DFT results

[GGA-PBEsol] Be-Ti co-doped wurtzite AlN with 8.33% Be and 8.33% Ti on the cation sites, stress-free, one quasi-random Al40Be4Ti4N48 cell (remark: the same calculation in r2SCAN+rVV10 missed its lab check): electromechanical coupling coefficient k_t² = 9.6 %
[LDA] Mg-Ta co-doped wurtzite AlN with 4.17% Mg and 2.08% Ta on the cation sites, stress-free, one quasi-random Al45Mg2TaN48 cell (remark: the same calculation in r2SCAN+rVV10 missed its lab check): electromechanical coupling coefficient k_t² = 9.4 %
[GGA-PBEsol] wurtzite AlN doped with 16.7% Y on the cation sites, with the dopants aligned in continuous columns along the c axis, stress-free, Al40Y8N48 cell (remark: the same calculation in r2SCAN+rVV10 missed its lab check): electromechanical coupling coefficient k_t² = 9.7 %
[GGA-PBEsol] wurtzite AlN doped with 8.33% B on the cation sites, with the dopants aligned in continuous columns along the c axis, stress-free, Al44B4N48 cell (remark: the same calculation in r2SCAN+rVV10 missed its lab check): electromechanical coupling coefficient k_t² = 7.3 %
[r²SCAN] Sr-Hf co-doped wurtzite AlN with 8.33% Sr and 8.33% Hf on the cation sites, stress-free, one quasi-random Al40Sr4Hf4N48 cell (remark: the same calculation in r2SCAN+rVV10 missed its lab check): electromechanical coupling coefficient k_t² = 6.3 %
[r²SCAN] wurtzite GaN with B on 4.17% of the cation sites, stress-free, one quasi-random Ga46B2N48 cell (remark: not checked against measurements): electromechanical coupling coefficient k_t² = 1.2 %
[HSE06] In-doped wurtzite Al0.83Sc0.17N with In on 16.7% of cation sites, stress-free, one quasi-random Al32Sc8In8N48 cell (remark: the same calculation in r2SCAN+rVV10 missed its lab check): electromechanical coupling coefficient k_t² = 9.5 %
[r²SCAN] wurtzite AlN with Sc on 25% of the cation sites, with the dopants confined to every second basal plane, stress-free, Al36Sc12N48 cell (remark: the same calculation in r2SCAN+rVV10 missed its lab check): electromechanical coupling coefficient k_t² = 10.9 %
[r2SCAN+rVV10] Nd-doped wurtzite GaN with Nd on 4.17% of cation sites, stress-free, one quasi-random Ga46Nd2N48 cell (remark: not checked against measurements): electromechanical coupling coefficient k_t² = 1.9 %
[r²SCAN] wurtzite ZnO with Li on 4.17% of the cation sites and Y on 4.17% of the cation sites, stress-free, one quasi-random Zn44Li2Y2O48 cell (remark: not checked against measurements): electromechanical coupling coefficient k_t² = 11.8 %
[r2SCAN+rVV10] Mg-Hf co-doped wurtzite AlN with 8.33% Mg and 8.33% Hf on the cation sites, (0001) film at -3% biaxial strain, one quasi-random Al40Mg4Hf4N48 cell (remark: this method missed its lab check): electromechanical coupling coefficient k_t² = 4.7 %
[LDA] Mg-Zr co-doped wurtzite Al0.75Sc0.25N with 4.17% Mg and 4.17% Zr on the cation sites, stress-free, one quasi-random Al32Sc12Zr2Mg2N48 cell (remark: the same calculation in r2SCAN+rVV10 missed its lab check): electromechanical coupling coefficient k_t² = 23.3 %